Relaxed structures from a DFT study of an ordered monolayer of the amine C8H19N (R-NH2 → RNH2*, R = octyl) on bare wurtzite ZnO(10-10)

They can include metastable forms, forms that only their symmetry keeps from distorting, and reference structures, such as a clean host or a free molecule. Many lattices were held, and may come from another functional. Learned potentials proposed many of the starting structures, and made any amorphous part.

A slab (24 C, 57 H, 3 N, 32 O and 32 Zn atoms), relaxed in rev-vdW-DF2 with the first 32 atoms held:
148
Lattice="12.9026 0 0 0 5.1962 0 0 0 42" pbc="T T F"
O 1.611 1.972 1
O 4.837 1.972 1
O 8.062 1.972 1
O 11.288 1.972 1
Zn 1.607 0.163 1.344
Zn 4.833 0.163 1.344
Zn 8.059 0.163 1.344
Zn 11.284 0.163 1.344
Zn 3.224 2.578 1.815
Zn 6.45 2.578 1.815
Zn 9.675 2.578 1.815
Zn 12.901 2.578 1.815
O 3.22 4.541 1.964
O 6.446 4.541 1.964
O 9.671 4.541 1.964
O 12.897 4.541 1.964
O 0.003 1.941 3.765
O 3.228 1.941 3.765
O 6.454 1.941 3.765
O 9.68 1.941 3.765
Zn -0.001 5.179 3.878
Zn 3.225 5.179 3.878
Zn 6.45 5.179 3.878
Zn 9.676 5.179 3.878
Zn 1.616 2.556 4.675
Zn 4.841 2.556 4.675
Zn 8.067 2.556 4.675
Zn 11.293 2.556 4.675
O 1.612 4.53 4.758
O 4.838 4.53 4.758
O 8.064 4.53 4.758
O 11.289 4.53 4.758
O 1.622 1.939 6.603
O 4.808 1.93 6.583
O 8.061 1.941 6.586
O 11.327 1.932 6.58
Zn 1.618 5.149 6.668
Zn 4.823 5.143 6.661
Zn 11.31 5.145 6.666
Zn 8.066 5.152 6.66
Zn 6.417 2.539 7.513
Zn 9.713 2.548 7.497
Zn 0.019 2.538 7.606
Zn 3.219 2.53 7.62
O 0.009 4.528 7.626
O 3.227 4.523 7.63
O 6.449 4.526 7.604
O 9.68 4.532 7.604
O 6.431 1.925 9.429
O 9.688 1.927 9.403
O 3.253 1.93 9.521
O 12.89 1.933 9.504
Zn 0.01 5.125 9.548
Zn 3.246 5.114 9.544
Zn 6.444 5.125 9.519
Zn 9.686 5.138 9.528
Zn 8.068 2.759 9.983
Zn 1.593 2.611 10.445
Zn 11.262 2.626 10.428
Zn 4.85 2.62 10.467
O 1.622 4.53 10.498
O 4.855 4.539 10.521
O 11.288 4.539 10.481
O 8.063 4.568 10.491
H 1.833 0.478 11.664
H 5.252 0.495 11.716
H 11.171 0.511 11.674
N 1.946 1.43 12.143
N 11.047 1.47 12.126
H 6.468 1.572 12.095
N 5.45 1.445 12.155
H 8.987 1.135 12.324
H 2.952 1.581 12.257
H 11.851 1.64 12.734
H 9.066 3.546 12.738
C 9.821 1.51 12.948
H 0.213 3.315 13.117
H 0.413 0.773 13.399
H 4.023 3.383 13.416
C 1.28 1.456 13.453
C 9.535 2.904 13.51
C 5.031 1.479 13.571
H 4.129 0.849 13.669
H 9.918 0.793 13.786
H 10.498 3.389 13.764
C 0.842 2.849 13.901
H 1.733 3.5 13.986
C 4.737 2.881 14.098
H 5.66 3.492 14.066
H 1.933 1.018 14.235
H 5.794 0.994 14.213
H 7.719 2.314 14.548
H 7.76 4.799 14.717
C 8.672 2.833 14.771
H 12.101 2.159 15.136
H 11.937 4.677 15.056
C 0.099 2.797 15.237
C 8.374 4.19 15.409
H 3.115 4.713 15.42
H 3.276 2.186 15.531
H 9.187 2.195 15.517
C 4.175 2.832 15.521
H 9.323 4.745 15.539
C 12.589 4.161 15.789
H 0.585 4.799 15.899
H 0.735 2.286 15.987
C 3.807 4.192 16.11
H 4.903 2.33 16.189
H 4.708 4.831 16.174
H 6.713 0.817 16.736
H 6.743 3.496 16.655
C 7.679 4.077 16.765
H 10.817 0.756 17.034
H 10.962 3.437 17.019
C 11.87 4.061 17.134
C 7.366 0.229 17.411
H 2.056 0.754 17.404
H 2.253 3.443 17.416
H 8.318 3.484 17.449
H 8.299 0.817 17.508
C 3.151 4.086 17.488
C 11.488 0.218 17.733
H 12.394 0.848 17.824
H 12.518 3.519 17.85
C 2.761 0.239 18.088
H 3.653 0.891 18.146
H 3.837 3.562 18.181
H 5.695 2.045 18.74
H 5.778 4.697 18.683
C 6.696 0.108 18.781
H 9.763 2.018 19.022
H 9.907 4.671 19.007
C 10.81 0.106 19.1
C 6.353 1.46 19.404
H 1.012 2.001 19.4
H 1.238 4.664 19.415
C 2.124 0.126 19.474
H 7.359 4.738 19.462
H 7.26 2.062 19.577
C 10.436 1.461 19.696
H 11.483 4.765 19.795
H 11.33 2.086 19.856
C 1.725 1.479 20.06
H 2.603 2.135 20.178
H 2.832 4.817 20.157
H 5.837 1.345 20.371
H 9.924 1.353 20.666
H 1.249 1.372 21.048

A slab (24 C, 57 H, 3 N, 32 O and 32 Zn atoms), relaxed in rev-vdW-DF2 with the first 32 atoms held:
148
Lattice="12.9026 0 0 0 5.1962 0 0 0 42" pbc="T T F"
O 1.611 1.972 1
O 4.837 1.972 1
O 8.062 1.972 1
O 11.288 1.972 1
Zn 1.607 0.163 1.344
Zn 4.833 0.163 1.344
Zn 8.059 0.163 1.344
Zn 11.284 0.163 1.344
Zn 3.224 2.578 1.815
Zn 6.45 2.578 1.815
Zn 9.675 2.578 1.815
Zn 12.901 2.578 1.815
O 3.22 4.541 1.964
O 6.446 4.541 1.964
O 9.671 4.541 1.964
O 12.897 4.541 1.964
O 0.003 1.941 3.765
O 3.228 1.941 3.765
O 6.454 1.941 3.765
O 9.68 1.941 3.765
Zn -0.001 5.179 3.878
Zn 3.225 5.179 3.878
Zn 6.45 5.179 3.878
Zn 9.676 5.179 3.878
Zn 1.616 2.556 4.675
Zn 4.841 2.556 4.675
Zn 8.067 2.556 4.675
Zn 11.293 2.556 4.675
O 1.612 4.53 4.758
O 4.838 4.53 4.758
O 8.064 4.53 4.758
O 11.289 4.53 4.758
O 1.608 1.941 6.607
O 4.797 1.931 6.58
O 8.069 1.943 6.587
O 11.331 1.936 6.583
Zn 4.815 5.144 6.658
Zn 11.316 5.148 6.664
Zn 1.609 5.15 6.668
Zn 8.074 5.154 6.659
Zn 6.412 2.541 7.494
Zn 9.72 2.552 7.503
Zn 0.013 2.539 7.629
Zn 3.207 2.53 7.621
O 0.007 4.532 7.64
O 3.22 4.522 7.625
O 6.448 4.526 7.583
O 9.688 4.536 7.607
O 6.422 1.924 9.406
O 9.698 1.938 9.416
O 3.227 1.927 9.521
O 12.868 1.943 9.533
Zn 3.23 5.112 9.537
Zn 6.436 5.125 9.494
Zn 9.71 5.145 9.529
Zn 0.008 5.131 9.559
Zn 8.057 2.761 9.95
Zn 4.836 2.615 10.447
Zn 1.577 2.608 10.475
Zn 11.245 2.642 10.475
O 1.619 4.527 10.506
O 4.848 4.532 10.494
O 8.062 4.573 10.45
O 11.295 4.559 10.519
H 1.832 0.471 11.669
H 5.217 0.475 11.674
H 11.346 0.582 11.758
H 9.113 0.651 12.039
H 6.465 1.528 11.989
N 5.449 1.427 12.097
N 1.948 1.415 12.164
N 11.024 1.492 12.2
H 2.956 1.565 12.262
H 8.789 3.147 12.523
C 9.703 1.188 12.804
H 11.685 1.785 12.924
C 8.927 2.39 13.323
H 0.412 0.769 13.427
H 0.283 3.293 13.386
H 4.109 3.408 13.442
C 1.323 1.389 13.496
C 5.103 1.491 13.528
H 9.849 0.475 13.638
H 7.914 2.023 13.586
H 4.186 0.896 13.685
H 5.813 3.502 13.892
C 4.892 2.909 14.048
H 5.882 0.988 14.135
C 0.993 2.77 14.059
H 1.91 3.39 14.055
H 1.979 0.861 14.22
H 10.419 3.639 14.3
H 8.088 4.695 14.493
C 9.51 3.065 14.568
C 8.492 3.987 15.243
H 9.835 2.292 15.294
H 12.409 2.074 15.479
C 0.439 2.673 15.481
C 4.506 2.89 15.528
H 7.626 3.379 15.573
H 12.326 4.589 15.573
H 3.43 4.767 15.564
H 3.61 2.251 15.659
H 5.126 4.901 16.044
H 9.912 0.169 16.119
H 1.155 2.1 16.105
H 5.309 2.391 16.107
C 4.229 4.26 16.141
H 1.099 4.625 16.139
C 0.173 4.018 16.156
H 7.626 1.206 16.311
C 9.036 4.766 16.438
C 7.996 0.493 17.074
H 9.415 4.059 17.2
H 7.115 5.092 17.382
H 11.658 3.279 17.616
C 12.599 3.865 17.601
C 3.815 4.176 17.61
H 2.742 0.859 17.682
H 2.916 3.535 17.699
H 11.65 0.609 17.78
H 9.402 1.865 17.973
H 4.436 0.977 18.166
H 7.08 2.901 18.167
H 0.434 3.257 18.161
H 4.61 3.658 18.183
C 3.537 0.337 18.252
H 0.428 0.572 18.323
C 8.522 1.268 18.281
C 12.386 5.19 18.332
C 7.471 2.183 18.908
H 8.892 0.551 19.039
H 6.615 1.6 19.288
C 3.121 0.24 19.721
H 2.084 2.157 19.817
H 7.882 2.762 19.751
H 10.97 4.434 19.78
H 2.213 4.81 19.801
C 11.916 5.008 19.777
H 10.979 1.769 20.015
H 3.779 2.225 20.343
H 12.648 4.38 20.319
H 3.907 4.9 20.285
C 2.869 1.603 20.361
C 11.723 1.132 20.521
H 12.665 1.7 20.57
H 2.546 1.509 21.41
H 11.377 0.968 21.554

A slab (24 C, 57 H, 3 N, 32 O and 32 Zn atoms), relaxed in rev-vdW-DF2 with the first 32 atoms held:
148
Lattice="-6.4513 5.1962 0 -6.4513 -5.1962 0 0 0 42" pbc="T T F"
O -8.066 -3.225 1
O -4.84 -3.225 1
O -8.066 1.972 1
O -4.84 1.971 1
Zn -11.295 0.163 1.344
Zn -8.07 0.163 1.344
Zn -4.844 0.163 1.344
Zn -1.618 0.163 1.344
Zn -6.453 -2.618 1.815
Zn -9.678 2.578 1.815
Zn -6.453 2.578 1.815
Zn -3.227 2.578 1.815
O -9.682 -0.655 1.964
O -6.457 -0.655 1.964
O -3.231 -0.655 1.964
O -6.457 4.541 1.964
O -6.449 -3.255 3.765
O -9.674 1.941 3.765
O -6.449 1.941 3.765
O -3.223 1.941 3.765
Zn -9.678 -0.017 3.878
Zn -6.452 -0.017 3.878
Zn -3.227 -0.017 3.878
Zn -6.452 5.179 3.878
Zn -8.061 -2.64 4.675
Zn -4.836 -2.64 4.675
Zn -8.061 2.556 4.675
Zn -4.836 2.556 4.675
O -11.29 -0.666 4.758
O -8.065 -0.666 4.758
O -4.839 -0.666 4.758
O -1.613 -0.666 4.758
O -8.089 -3.268 6.575
O -4.835 -3.255 6.586
O -8.036 1.931 6.582
O -4.843 1.942 6.603
Zn -8.063 -0.052 6.663
Zn -1.626 -0.055 6.665
Zn -11.299 -0.049 6.661
Zn -4.837 -0.04 6.665
Zn -6.482 -2.653 7.51
Zn -9.643 2.545 7.517
O -9.681 -0.67 7.599
O -6.448 -0.664 7.625
O -3.235 -0.664 7.642
Zn -6.448 2.533 7.609
Zn -3.229 2.539 7.586
O -6.462 4.521 7.603
O -6.469 -3.3 9.405
O -9.656 1.914 9.42
Zn -9.71 -0.096 9.518
Zn -6.477 -0.024 9.537
O -3.193 1.943 9.488
O -6.469 1.965 9.528
Zn -6.458 5.073 9.524
Zn -3.209 -0.043 9.568
Zn -4.842 -2.458 9.957
Zn -8.037 -2.586 10.438
Zn -4.813 2.666 10.398
O -8.077 -0.675 10.462
O -4.86 -0.652 10.503
O -1.622 -0.667 10.531
O -11.306 -0.616 10.508
Zn -8.111 2.608 10.495
H -8.181 0.445 11.646
H -1.29 0.5 11.77
H -6.408 -3.752 11.896
H -4.953 0.644 11.861
H -10.415 0.823 12.034
N -7.416 -3.74 12.102
N -8.391 1.368 12.15
N -4.663 1.591 12.202
H -3.676 1.492 12.461
H -3.98 -1.904 12.576
C -9.721 1.245 12.786
H -7.686 1.5 12.877
H -6.289 2.711 12.917
C -5.443 2.137 13.333
C -3.799 -2.651 13.375
C -7.599 -3.508 13.545
H -6.545 -1.62 13.509
H -8.301 -1.465 13.486
H -10.651 -1.332 13.524
H -9.661 0.495 13.599
H -4.784 -2.879 13.827
H -2.142 1.305 13.84
C -7.474 -2.038 13.942
H -2.01 -1.583 13.991
H -5.849 1.325 13.968
H -6.865 -4.105 14.125
C -4.63 3.095 14.188
C -2.903 -2.043 14.457
H -4.016 -0.196 14.644
H -3.786 2.553 14.656
H -6.314 4.299 14.809
H -8.978 2.351 15.126
C -3.638 -1.004 15.303
C -5.476 3.751 15.281
C -7.468 -1.88 15.463
H -8.226 0.147 15.549
H -6.46 0.031 15.571
H -10.704 0.32 15.553
H -4.537 -1.479 15.743
H -6.619 -2.457 15.882
H -8.38 -2.35 15.883
H -5.945 2.968 15.908
C -7.382 -0.438 15.961
H -1.926 0.125 15.993
C -11.132 -0.491 16.173
C -2.796 -0.403 16.426
H -10.268 -1.032 16.605
H -4.022 1.362 16.706
H -6.374 -4.539 16.872
H -2.373 -1.219 17.044
C -11.956 0.126 17.303
C -3.577 0.555 17.325
H -4.298 -3.29 17.539
C -7.39 -0.342 17.488
H -8.173 1.672 17.61
H -6.407 1.58 17.655
H -4.433 0.017 17.778
H -6.536 -0.92 17.891
H -8.3 -0.837 17.881
H -5.929 4.517 17.933
H -8.332 -3.477 17.958
C -7.328 1.088 18.023
C -11.157 1.094 18.176
C -2.722 1.18 18.426
H -10.278 0.569 18.596
H -3.972 2.939 18.748
H -6.407 -2.982 18.893
H -2.264 0.376 19.033
C -5.52 -3.487 19.315
C -3.499 2.132 19.333
H -4.325 -1.674 19.528
C -7.361 1.162 19.551
H -8.127 3.2 19.679
H -6.356 3.084 19.782
H -8.281 0.669 19.917
H -4.3 1.601 19.874
H -5.91 -4.295 19.961
H -6.52 0.572 19.961
H -9.295 -2.594 20.084
C -7.297 2.595 20.08
C -4.721 -2.492 20.155
H -3.863 -2.979 20.644
H -5.342 -2.037 20.943
H -7.359 2.628 21.178

A slab (16 C, 38 H, 2 N, 24 O and 24 Zn atoms), relaxed in rev-vdW-DF2 with the first 24 atoms held:
104
Lattice="9.677 0 0 0 5.1962 0 0 0 42" pbc="T T F"
O 1.611 1.972 1
O 4.837 1.972 1
O 8.062 1.972 1
Zn 1.607 0.163 1.344
Zn 4.833 0.163 1.344
Zn 8.059 0.163 1.344
Zn 3.224 2.578 1.815
Zn 6.45 2.578 1.815
Zn 9.676 2.578 1.815
O 3.22 4.541 1.964
O 6.446 4.541 1.964
O 9.671 4.541 1.964
O 0.003 1.941 3.765
O 3.228 1.941 3.765
O 6.454 1.941 3.765
Zn -0.001 5.179 3.878
Zn 3.225 5.179 3.878
Zn 6.45 5.179 3.878
Zn 1.616 2.556 4.675
Zn 4.841 2.556 4.675
Zn 8.067 2.556 4.675
O 1.612 4.53 4.758
O 4.838 4.53 4.758
O 8.064 4.53 4.758
O 1.616 1.94 6.587
O 4.874 1.932 6.587
O 8.032 1.932 6.586
Zn 4.857 5.143 6.669
Zn 8.049 5.143 6.666
Zn 1.619 5.151 6.662
Zn 3.261 2.545 7.513
Zn 9.647 2.54 7.511
Zn 6.453 2.537 7.636
O 0.001 4.526 7.6
O 3.231 4.53 7.612
O 6.455 4.528 7.645
O 3.245 1.925 9.423
O 9.654 1.923 9.422
O 6.45 1.938 9.539
Zn 0 5.125 9.518
Zn 3.243 5.132 9.54
Zn 6.464 5.126 9.573
Zn 1.61 2.749 9.992
Zn 4.812 2.618 10.465
Zn 8.069 2.616 10.466
O 4.841 4.535 10.502
O 8.086 4.536 10.506
O 1.616 4.562 10.49
H 4.766 0.506 11.716
H 8.441 0.501 11.683
N 8.566 1.456 12.14
N 4.61 1.458 12.172
H 2.562 1.027 12.293
H 9.574 1.604 12.263
H 2.628 3.477 12.659
H 5.389 1.65 12.805
C 3.352 1.443 12.948
H 6.821 3.347 13.025
H 7.013 0.815 13.371
C 7.876 1.5 13.441
C 2.968 2.821 13.485
H 3.448 0.735 13.797
C 7.411 2.897 13.849
H 3.868 3.304 13.913
H 8.291 3.556 13.977
H 8.518 1.079 14.24
H 1.009 2.186 14.179
H 0.965 4.662 14.381
C 1.899 2.716 14.574
H 5.503 4.694 14.791
H 5.72 2.171 14.993
C 6.585 2.85 15.136
C 1.463 4.057 15.165
H 2.282 2.073 15.391
H 2.362 4.631 15.466
C 6.069 4.207 15.611
H 6.924 4.874 15.83
H 7.185 2.388 15.944
H 9.329 3.312 16.094
H 9.237 0.629 16.256
C 0.546 3.899 16.378
H 4.111 0.764 16.571
H 4.31 3.442 16.609
C 5.174 4.094 16.846
C 0.105 0.024 17.007
H 1.067 3.292 17.144
H 0.997 0.62 17.279
C 4.669 0.239 17.373
H 5.531 0.888 17.616
H 5.729 3.573 17.652
H 8.015 4.429 17.973
H 7.887 1.771 18.127
C 8.9 5.037 18.244
H 2.722 2.002 18.373
H 2.907 4.659 18.356
C 3.773 0.103 18.606
C 8.446 1.164 18.859
H 9.452 4.446 18.998
C 3.286 1.448 19.142
H 9.309 1.765 19.19
H 4.134 2.083 19.448
H 4.328 4.763 19.398
H 7.791 1.005 19.731
H 2.627 1.324 20.016

A slab (16 C, 38 H, 2 N, 24 O and 24 Zn atoms), relaxed in rev-vdW-DF2 with the first 24 atoms held:
104
Lattice="-6.4513 5.1962 0 -3.2257 -5.1962 0 0 0 42" pbc="T T F"
O -4.84 -3.225 1
O -8.066 1.972 1
O -4.84 1.972 1
Zn -8.07 0.163 1.344
Zn -4.844 0.163 1.344
Zn -1.618 0.163 1.344
Zn -3.227 -2.618 1.815
Zn -6.453 2.578 1.815
Zn -3.227 2.578 1.815
O -6.457 -0.655 1.964
O -3.231 -0.655 1.964
O -6.457 4.541 1.964
O -3.223 -3.256 3.765
O -6.449 1.941 3.765
O -3.223 1.941 3.765
Zn -6.452 -0.017 3.878
Zn -3.227 -0.017 3.878
Zn -6.452 5.179 3.878
Zn -4.836 -2.64 4.675
Zn -8.061 2.556 4.675
Zn -4.836 2.556 4.675
O -8.065 -0.666 4.758
O -4.839 -0.666 4.758
O -1.613 -0.666 4.758
O -4.811 -3.263 6.584
O -8.088 1.935 6.586
O -4.828 1.941 6.588
Zn -8.066 -0.049 6.667
Zn -4.843 -0.046 6.666
Zn -1.617 -0.05 6.666
Zn -3.188 2.54 7.534
Zn -6.471 2.551 7.505
Zn -3.227 -2.649 7.607
O -6.456 -0.669 7.623
O -3.23 -0.662 7.615
O -6.453 4.535 7.626
O -6.445 1.92 9.408
O -3.189 1.915 9.443
O -3.224 -3.235 9.515
Zn -3.26 -0.098 9.546
Zn -0.028 -0.025 9.542
Zn -6.415 -0.068 9.556
Zn -4.821 2.748 9.996
Zn -8.027 2.622 10.396
Zn -4.839 -2.562 10.486
O -1.622 -0.662 10.48
O -8.079 -0.635 10.494
O -4.846 -0.644 10.533
H -1.77 0.47 11.681
H -8.053 0.617 11.88
H -3.953 1.237 12.069
N -1.877 1.415 12.168
N -7.693 1.559 12.164
H -6.681 1.417 12.277
H -6.449 -1.524 12.554
C -3.199 1.531 12.822
H -4.359 -3.7 12.866
H -2.814 -2.664 13.155
H -0.803 -1.193 13.152
C -6.671 -2.256 13.354
C -8.269 2.121 13.399
H -3.295 0.793 13.646
H -4.52 3.053 13.583
C -7.42 3.257 13.953
H -8.4 1.344 14.175
H -6.427 2.858 14.233
H -4.782 -2.038 14.421
H -5.753 0.221 14.357
C -5.867 -1.92 14.611
H -2.616 -0.916 14.91
H -3.903 -4.542 15.034
C -6.13 -0.5 15.11
C -1.611 -1.294 15.18
H -7.225 -0.337 15.168
H -6.121 -2.644 15.412
C -0.786 -0.156 15.779
H -1.773 -2.067 15.954
H -6.213 4.675 15.989
H -5.264 1.941 16.213
H -4.424 -0.397 16.443
C -5.512 -0.193 16.473
H -2.404 0.801 16.846
C -5.748 1.246 16.93
H -6.832 1.471 16.885
H -3.682 -2.833 16.978
C -1.389 0.415 17.062
H -5.929 -0.891 17.226
C -3.777 -3.672 17.694
H -1.524 -0.404 17.793
H -2.749 -4.046 17.869
H -4.915 3.677 18.05
C -5.232 1.537 18.34
H -4.161 1.273 18.397
H -5.372 -2.76 18.833
C -5.425 2.996 18.754
H -6.494 3.268 18.759
C -4.351 -3.148 19.011
H -3.414 -1.18 18.97
H -5.747 0.872 19.059
C -3.492 -2.051 19.64
H -4.463 -3.99 19.719
H -2.469 -2.415 19.836
H -5.025 3.191 19.761
H -3.912 -1.701 20.596

A slab (16 C, 38 H, 2 N, 24 O and 24 Zn atoms), relaxed in rev-vdW-DF2 with the first 24 atoms held:
104
Lattice="9.677 0 0 0 5.1962 0 0 0 42" pbc="T T F"
O 1.611 1.972 1
O 4.837 1.972 1
O 8.062 1.972 1
Zn 1.607 0.163 1.344
Zn 4.833 0.163 1.344
Zn 8.059 0.163 1.344
Zn 3.224 2.578 1.815
Zn 6.45 2.578 1.815
Zn 9.676 2.578 1.815
O 3.22 4.541 1.964
O 6.446 4.541 1.964
O 9.671 4.541 1.964
O 0.003 1.941 3.765
O 3.228 1.941 3.765
O 6.454 1.941 3.765
Zn -0.001 5.179 3.878
Zn 3.225 5.179 3.878
Zn 6.45 5.179 3.878
Zn 1.616 2.556 4.675
Zn 4.841 2.556 4.675
Zn 8.067 2.556 4.675
O 1.612 4.53 4.758
O 4.838 4.53 4.758
O 8.064 4.53 4.758
O 1.651 1.93 6.585
O 4.808 1.931 6.586
O 8.069 1.939 6.587
Zn 1.634 5.141 6.668
Zn 4.824 5.142 6.668
Zn 8.069 5.15 6.661
Zn 0.039 2.541 7.511
Zn 6.423 2.54 7.511
Zn 3.229 2.536 7.634
O 0.006 4.527 7.607
O 3.229 4.528 7.65
O 6.453 4.527 7.604
O 0.028 1.922 9.421
O 6.433 1.925 9.422
O 3.227 1.936 9.537
Zn 0.013 5.126 9.531
Zn 6.453 5.128 9.524
Zn 3.233 5.125 9.578
Zn 8.069 2.749 9.988
Zn 1.6 2.607 10.472
Zn 4.845 2.626 10.457
O 1.607 4.526 10.506
O 4.858 4.545 10.509
O 8.069 4.559 10.491
H 1.437 0.481 11.704
H 5.185 0.525 11.698
H 8.883 1.428 12.049
N 5.319 1.485 12.138
N 1.301 1.434 12.167
H 6.328 1.621 12.266
C 9.661 1.528 12.829
H 2.038 1.556 12.868
H 0.075 3.675 12.934
H 3.425 3.337 12.978
H 3.779 0.868 13.4
C 4.621 1.582 13.432
H 9.506 0.67 13.512
H 7.456 3.459 13.497
C 9.525 2.829 13.607
C 4.113 2.982 13.771
H 4.962 3.689 13.767
C 8.145 3.027 14.249
H 5.277 1.231 14.253
H 0.618 2.834 14.403
H 7.721 2.047 14.55
H 2.106 4.679 14.811
H 2.612 2.223 15.135
C 3.418 2.984 15.134
H 8.757 4.863 15.216
H 6.242 4.798 15.301
C 8.214 3.935 15.48
C 2.835 4.326 15.569
H 3.639 5.082 15.602
H 4.138 2.645 15.906
C 6.861 4.311 16.079
H 8.831 3.438 16.254
H 6.314 3.394 16.375
H 0.867 0.773 16.688
H 1.344 3.496 16.897
C 2.156 4.247 16.936
H 7.571 0.946 16.982
H 5.049 0.977 17.06
C 6.987 0.052 17.282
C 1.592 0.381 17.431
H 2.406 1.129 17.486
H 2.884 3.863 17.678
C 5.646 0.501 17.86
H 7.58 4.753 18.075
H 5.069 4.809 18.181
H 9.282 2.01 18.567
H 6.348 2.377 18.727
H 0.103 4.717 18.739
C 0.908 0.275 18.795
C 5.794 1.472 19.031
C 0.338 1.604 19.286
H 4.815 1.793 19.42
H 1.133 2.357 19.407
H 1.635 5.084 19.534
H 6.351 1.009 19.863
H 9.504 1.496 20.255

A slab (8 C, 19 H, 1 N, 16 O and 16 Zn atoms), relaxed in rev-vdW-DF2 with the first 16 atoms held:
60
Lattice="6.4513 0 0 0 5.1962 0 0 0 42" pbc="T T F"
O 1.611 1.972 1
O 4.837 1.972 1
Zn 1.607 0.163 1.344
Zn 4.833 0.163 1.344
Zn 3.224 2.578 1.815
Zn 6.45 2.578 1.815
O 3.22 4.541 1.964
O 6.446 4.541 1.964
O 0.003 1.941 3.765
O 3.228 1.941 3.765
Zn 3.225 5.179 3.878
Zn 6.45 5.179 3.878
Zn 1.616 2.556 4.675
Zn 4.841 2.556 4.675
O 1.612 4.53 4.758
O 4.838 4.53 4.758
O 1.609 1.941 6.598
O 4.838 1.926 6.577
Zn 4.841 5.137 6.668
Zn 1.612 5.15 6.667
Zn 3.243 2.544 7.544
Zn 6.429 2.546 7.549
O 0.003 4.53 7.625
O 3.226 4.53 7.619
O 3.245 1.928 9.454
O 6.411 1.927 9.465
Zn 0 5.131 9.564
Zn 3.241 5.131 9.551
Zn 1.602 2.731 10.042
Zn 4.826 2.617 10.49
O 4.845 4.529 10.49
O 1.621 4.556 10.496
H 4.904 0.501 11.746
H 2.714 0.943 12.248
N 4.743 1.452 12.187
H 2.846 3.459 12.416
H 5.512 1.66 12.833
C 3.451 1.433 12.913
C 2.974 2.823 13.313
H 0.909 2.232 13.475
H 0.845 4.698 13.601
H 3.53 0.79 13.811
H 3.748 3.318 13.933
C 1.663 2.759 14.094
C 1.112 4.123 14.509
H 5.562 3.428 14.935
H 5.534 0.767 15.018
H 1.8 2.13 14.995
H 1.909 4.699 15.018
C 6.359 4.007 15.441
C 5.791 0.151 15.902
H 3.783 4.632 16.248
H 0.192 3.409 16.329
H 0.123 0.717 16.444
H 3.717 1.98 16.37
C 4.556 0.01 16.793
C 3.979 1.352 17.238
H 4.813 4.598 17.679
H 3.069 1.223 17.846
H 4.708 1.917 17.842

A slab (8 C, 19 H, 1 N, 16 O and 16 Zn atoms), relaxed in rev-vdW-DF2 with the first 16 atoms held:
60
Lattice="-3.2257 5.1962 0 -3.2257 -5.1962 0 0 0 42" pbc="T T F"
O -4.84 1.972 1
O -1.615 1.972 1
Zn -4.844 0.163 1.344
Zn -1.618 0.163 1.344
Zn -3.227 -2.618 1.815
Zn -3.227 2.578 1.815
O -3.231 -0.655 1.964
O -3.231 4.541 1.964
O -3.223 -3.255 3.765
O -3.223 1.941 3.765
Zn -3.227 -0.017 3.878
Zn -3.227 5.179 3.878
Zn -4.836 2.556 4.675
Zn -1.61 2.556 4.675
O -4.839 -0.666 4.758
O -1.613 -0.666 4.758
O -4.834 1.949 6.602
O -1.611 1.921 6.573
Zn -1.612 -0.065 6.668
Zn -4.837 -0.036 6.665
Zn -3.25 -2.641 7.539
O -3.228 -0.656 7.628
Zn -3.195 2.539 7.553
O -3.221 4.524 7.615
O -3.261 -3.269 9.442
O -3.181 1.933 9.478
Zn -3.203 5.127 9.54
Zn -3.259 -0.06 9.569
Zn -1.615 -2.49 10.04
Zn -4.827 -2.544 10.499
O -1.616 -0.662 10.482
O -4.848 -0.636 10.506
H -1.612 0.522 11.756
H -2.564 -3.956 11.862
N -1.394 1.461 12.188
C -3.238 -3.792 12.722
H -2.066 1.642 12.941
H -4.187 -0.107 13.089
H -2.985 -2.815 13.17
H -3.348 4.521 13.245
C -6.212 0.266 13.705
C -4.723 0.131 14.029
H -4.337 1.108 14.387
H -2.347 -1.216 14.552
H -0.345 0.421 14.632
H -4.769 -1.921 14.718
C -4.425 -0.933 15.086
C -2.947 -1.018 15.461
H -2.611 -0.03 15.833
H -3.814 2.8 15.919
H -5.022 -0.73 15.995
H -2.999 -3.069 16.16
C -2.639 -2.083 16.515
C -4.375 3.015 16.848
H -0.791 -1.193 17.194
H -3.21 -1.864 17.438
H -4.392 0.958 17.576
C -4.051 1.955 17.9
H -2.968 1.893 18.092
H -4.549 2.182 18.857

A slab (8 C, 19 H, 1 N, 16 O and 16 Zn atoms), relaxed in rev-vdW-DF2 with the first 16 atoms held:
60
Lattice="6.4513 0 0 0 5.1962 0 0 0 42" pbc="T T F"
O 1.611 1.972 1
O 4.837 1.972 1
Zn 1.607 0.163 1.344
Zn 4.833 0.163 1.344
Zn 3.224 2.578 1.815
Zn 6.45 2.578 1.815
O 3.22 4.541 1.964
O 6.446 4.541 1.964
O 0.003 1.941 3.765
O 3.228 1.941 3.765
Zn 3.225 5.179 3.878
Zn 6.45 5.179 3.878
Zn 1.616 2.556 4.675
Zn 4.841 2.556 4.675
O 1.612 4.53 4.758
O 4.838 4.53 4.758
O 1.611 1.926 6.575
O 4.852 1.941 6.599
Zn 1.607 5.138 6.665
Zn 4.846 5.149 6.666
Zn 3.211 2.542 7.533
Zn 0.027 2.545 7.561
O -0.001 4.531 7.634
O 3.226 4.528 7.607
O 3.201 1.928 9.439
O 0.044 1.93 9.483
Zn 3.207 5.127 9.531
Zn 0.002 5.132 9.574
Zn 4.843 2.731 10.043
Zn 1.632 2.618 10.505
O 1.612 4.532 10.498
O 4.822 4.555 10.486
H 1.642 0.503 11.748
H 3.906 1.203 11.848
N 1.858 1.444 12.191
C 3.245 1.391 12.713
H 1.19 1.616 12.951
H 5.455 4.918 13.029
H 3.513 2.376 13.135
H 3.068 4.536 13.311
C 3.497 0.274 13.719
C 4.992 0.072 13.973
H 5.462 1.048 14.217
H 0.724 3.586 14.331
H 2.969 0.481 14.669
H 4.739 3.336 14.912
C 5.281 4.282 15.104
C 0.315 3.982 15.283
H 0.859 4.929 15.467
H 2.509 2.36 15.621
H 4.87 4.677 16.054
H 0.064 2.053 16.234
C 0.608 3.001 16.417
C 2.098 2.703 16.589
H 2.631 3.642 16.823
H 1.883 0.708 17.447
H 0.203 3.403 17.366
C 2.385 1.664 17.67
H 3.465 1.462 17.763
H 2.023 2.005 18.654
